formula  symmetry  case  functional  density of states within about 0.4 eV of the Fermi level [states/eV per atom]
tetragonal Mg2TiIr5B2  P4/mbm, no. 127  Ag_Ir center (4-fold site), 1 of 20 replaced  GGA-PBEsol  0.214
Rb2NaMgF6  Fm-3m  -  v2-sregTM  1.421